According to r²SCAN, with independent particles, RuOsGa2Al2 [P4mm] has a thin-film extinction coefficient (k) at λ = 365 nm of 2.48 and a Re(ñ) of the film at 365 nm of 4.25.

At the G₀W₀@r²SCAN, with spin-orbit coupling where it matters, averaged at 300 K, over all directions level, calcium metavanadate (CaV2O6) [I4mm] shows an average electron effective mass m_e* from G0W0 of 0.52 m_0.

According to Boltzmann equation in PET-MAD, on a structure that the potential relaxed and DFT didn't, MgZnSe2 [P-4m2] (temperature: 300) has a mean phonon thermal conductivity κ_ph at 300 K from the Peierls-Boltzmann equation with a learned interatomic potential of 17.29 W/m·K, a BTE-calculated κ_latt in the direction of easiest heat flow at 300 K (ML interatomic potential) of 18.03 W/m·K, a lattice contribution to the thermal conductivity at 300 K, minimized over direction (Boltzmann equation, ML interatomic potential) of 15.82 W/m·K, a κ_L,max/κ_L,min at 300 K (MLIP, BTE) of 1.14, a Tr(κ_L)/3 of the isotope-pure crystal at 300 K from the phonon Boltzmann equation with an ML interatomic potential of 18.59 W/m·K and an average fractional linewidth Γ/ω at T = 300 K from the phonon BTE with an ML potential of 0.66 %.

According to HSE06, Cs2RbKHf2Mo2N8 [Pca2_1] has a theoretical band gap of 2.99 eV.

At the r2SCAN level, the (110) face of HfAuSn [F-43m] shows a surface energy σ of 0.78 J/m2.

At the r²SCAN+rVV10 level, Ca4CoHf5Ti5TaO28 [P1] shows a density of 6.57 g/cm^3, an E_compound − E_competing phases of 22 meV per atom and an atomisation energy per atom of 7.10 eV/atom.

According to r²SCAN+U, NiIn2O4 [P4122] has a site magnetic moment (max.) of 1.70 Bohr magnetons, a magnetic polarization J of 0.00 T and an energy of the lowest non-ferromagnetic order relative to the ferromagnetic state of -2 meV per magnetic atom.

According to HSE06, Rh2TeO6 [P42/mnm] has a theoretical E_g (direct) of 1.71 eV and a theoretical electronic band gap E_g with SOC included of 1.50 eV.

At the HSE06+D3 level, ordered W0.25Mo0.75S2 [R3m] shows a theoretical E_g (direct) of 2.18 eV, a density of 6.06 g/cm^3 and an E_compound − E_competing phases of 0 meV per atom.

According to Boltzmann equation in r²SCAN, LaBiHf2O7 [Cc] (temperature: 300) has a mean relative phonon linewidth at 300 K (r2SCAN) of 5.1 % and an off-diagonal share of κ_lat at 300 K with the r2SCAN meta-GGA of 56 %.

At the r²SCAN+rVV10 level, Li2Sn2S3 [C2/m] shows a ΔE_f of -0.90 eV/atom.

At the HSE06 level, ReOs2GaGe4 [P-4n2] shows a theoretical E_g (direct) of 1.63 eV.